Calculated properties

| Formula | Method | d(Ti–H) of the new bond in the first product [angstrom] | Mayer bond order of the first product's new titanium–hydrogen bond | Ti Hirshfeld charge (first product) [e] | Si-C distance (new bond, second product) [angstrom] | MBO of the newly formed Si–C bond in product 2 | Si Hirshfeld charge (product 2) [e] |
|---|---|---|---|---|---|---|---|
| the gas-phase ligand exchange TiH(CH3)Cp2 + SiH4 → TiH2Cp2 + SiH3CH3 | ωB97X-D3(BJ) | 1.68 | 0.88 | 0.23 | 1.87 | 1.10 | 0.31 |